{"compound": "a-InGaZnO₄", "system": "In atom (with a share of the trapped electrons; neighbours O at 2.09, 2.12 and 2.19 Å; nearest metal Zn at 2.65 Å; 1.49 Å from the defect) at an O vacancy (charge 0; the missing O was bonded to 1 In and 3 Zn; nearest metals In at 1.5 Å, Zn at 2.0 Å, Zn at 2.1 Å, Zn at 2.2 Å and Ga at 3.9 Å)", "method": "HSE06 ΔSCF on r2SCAN geometries", "remark": "not checked against measurements; a learned potential made the glass", "core-level In 3d binding-energy shift (relative to its element's mean in the defect-free film) [eV]": -0.29}